Calculated properties

Li14Mn2S9 (P-3)
functional: r2SCAN meta-GGA
magnetization M: 0.0 μB per atom

AuBa8O2 (C2/m)
functional: r²SCAN+rVV10
Ba–O nearest-neighbor distance: 2.44 Å
Ba–Au nearest-neighbor distance: 3.23 Å

IrO6PtSr (P312)
functional: r²SCAN shifted to the HSE06 gap
real part of the refractive index at 589 nm with the electric field perpendicular to c: 4.32
refractive index nc at 589 nm: 2.14

LaAu2Sb (Pmmn)
functional: r2SCAN meta-GGA
La 5d contribution to N(EF) in states per eV per La atom: 0.50
La 4f contribution to N(EF) in states per eV per La atom: 0.10
Au 5d contribution to N(EF) in states per eV per Au atom: 0.050
Sb 5s contribution to N(EF) in states per eV per Sb atom: 0.044
Sb 5p contribution to N(EF) in states per eV per Sb atom: 0.35

LaSF (P-6m2)
functional: r2SCAN meta-GGA
zz component of the La electric-field-gradient tensor in its principal axis system: 14.7 ×10²¹ V/m²
EFG asymmetry (La): 0.00
magnitude of the La quadrupole coupling constant: 73.0 MHz
highest nuclear quadrupole resonance frequency of lanthanum: 15.6 MHz
zz component of the S electric-field-gradient tensor in its principal axis system: 1.00 ×10²¹ V/m²
EFG asymmetry (S): 0.00

Hf3B2Bi (P63/mmc)
functional: r2SCAN meta-GGA
cell volume per atom: 18 Å³ per atom

B2Ir5Sc2W (P4/mbm), 193Ir nuclear gamma resonance (NGR) spectrum
functional: r2SCAN meta-GGA
average isomer shift relative to Ir metal: 0.58 mm/s

triiron aluminide (Immm)
functional: r2SCAN meta-GGA
Fe 3d electron count per atom (filled states): 6.8
mean energy of the filled iron 3d states measured from the Fermi level: -2.54 eV
Al 3p electron count per atom (filled states): 2.7
mean energy of the filled aluminum 3p states measured from the Fermi level: -3.81 eV

Ba2Se4Si (Ama2)
functional: r²SCAN+rVV10 shifted to the HSE06 gap
refractive index n along [100] at λ = 589 nm: 2.38
refractive index nb at 589 nm: 2.34
refractive index nc at 589 nm: 2.40

BeCl4InNa (P21/m)
functional: r²SCAN+rVV10
effective electron mass in the c direction: 0.76 m_e
electron mass parallel to the b-axis: 1.1 m_e
effective mass of electrons normal to the (100) plane: 1.1 m_e

MoPtTi3 (Cmcm)
functional: r2SCAN meta-GGA
mean interband ε″ (800–2500 nm): 49

AgGa3In6 (P21/c)
functional: r2SCAN meta-GGA
formation energy from the elements: 0.0 eV per atom

HfNb15 (Pm-3m)
functional: r2SCAN meta-GGA
Hf 5d contribution to N(EF) in states per eV per Hf atom: 1.41
Nb 4d contribution to N(EF) in states per eV per Nb atom: 1.24

AgBaSb (P63/mmc)
functional: r²SCAN+rVV10
bulk modulus B: 46 GPa

PdGaRhO6 (P42nm)
functional: HSE06 hybrid DFT
theoretical bandgap energy: 1.3 eV

InPdY2 (P4/mmm)
functional: r2SCAN meta-GGA
colour parameter L*: 71
CIELAB a*: 1
CIELAB yellow-blue coordinate b*: 7
C* value in CIELAB color space: 7